Simulation summary

hydroxylated monoclinic HfO2(-111), with 2.3 terminal OH and 2.3 bridging OH per nm², reaction O-H* + GeI4 → O-GeI3* + HI (first ligand exchange), 1.31 nm² cell
functional: r²SCAN+rVV10
zero-point correction to the adsorption energy of the unreacted molecule: 0.01 eV
ΔZPVE from isolated reactants to isolated products: -0.14 eV

theta-Al2O3 (C2/m, #12), Si_{Al}–Si_{Al} center, charge -1, spin 1/2, on the Al site with 4 O at a mean 1.77 Å and the Al site with 6 O at a mean 1.93 Å, about Cs symmetry, nucleus: Al with 4 O at 1.77 to 1.82 Å, 2.72 Å from the atom with the most spin, mean of 2 alike
functional: PBEsol on HSE06 geometries
remark: this charge is never the stable one
²⁷Al CQ: -2.85 MHz
∫(ρ↑ − ρ↓) dV over the atom's Voronoi cell: 0.145 electrons

N diffusion along the coherent interface of Ir(111) with Ru(0001), coincidence lattice with 1:1 surface cells, θ = 0°, ε(Ru) = 0.5%, 0.5%
functional: r²SCAN
remark: this method missed its lab check; an idealized interface
segregation energy relative to the most stable site in bulk Ir (negative = favourable): -0.74 eV

antiferrodistortive SrTiO3, Ni_{Ti} defect, charge -2, spin 1, about C4h symmetry, nucleus: Ni with 6 O at 2.04 Å, part of the defect and with the most spin
functional: r²SCAN on HSE06 geometries
remark: transition-metal guests' couplings missed their lab check; some of the distortion may be the host's own; the orbital term is left out, and may be large
b(⁶¹Ni) (A∥ = a_iso + 2b): -0.03 MHz

reaction Ni(CH2CHCH2)Cp(g) + 16 H2O(g) → Ni(s) + 8 CO2(g) + 21 H2(g)
functional: r²SCAN+rVV10//rev-vdW-DF2
remark: this method missed its lab check, putting depositions too far uphill
electronic energy change of the reaction, ΔE: 7.69 eV
ΔrG at 200 °C, pi = 1 bar for every gas: -1.82 eV
ΔrG at 300 °C, pi = 1 bar for every gas: -3.05 eV
ΔrG at 400 °C, pi = 1 bar for every gas: -4.34 eV

the aqueous conversion of [In(C3H4N2)2(OH)(H2O)3]²⁺ (octahedral, singlet, ligand bound by 2 ring N, protonated at ring N ×2) to [In(C3H4N2)2(OH)(H2O)4]²⁺ (pentagonal bipyramidal, singlet, ligand bound by 2 ring N, protonated at ring N ×2), balanced by liquid water; ligand, in any protonation state: pyrazole
functional: PBE0-D3(BJ)/SMD//B3LYP-D4 with no outer waters
remark: not checked against measurements
ΔG°(25 °C): 24.1 kJ mol⁻¹

zinc-blende InP (F-43m, #216), N_{P}–V_{P} center, minimum-energy configuration at every charge state
functional: HSE
ε(+3/+1) − Ev: 0.27 eV

β-Ga2O3 (C2/m), P on O's site, on the O site with 3 Ga neighbours at a mean 1.91 Å, net spin 1 μB at charge 0 and 0 μB at charge -1
functional: HISS
remark: one charge is never the lowest (negative U); this method missed its lab check
ε(0/-1) − Ev: 3.51 eV
Ec − ε(0/-1): 1.88 eV